Ti-for-Ru substitution at the Σ5 (310)[001] symmetric tilt grain boundary in RuAl of CsCl type, one impurity atom per 0.84 nm² | r²SCAN (remark: not checked against measurements) | segregation energy from a substitutional site in bulk RuAl (negative if bound) (most stable site): -1.50 eV